[r2SCAN meta-GGA] Cu (space group Fm-3m, #225), pair of substitutional nickel (replacing copper) and interstitial hydrogen atoms, 108-site supercell, 3.14 Å apart, sharing 3 host neighbours, H beside 6 Cu: Ni magnetic moment = 0.00 μB, H magnetic moment = 0.00 μB